Within PBEsol, BaIn2 (P6/mmm) (remark: without LO-TO splitting) is found to have a top zone-centre optical mode of 158 1/cm.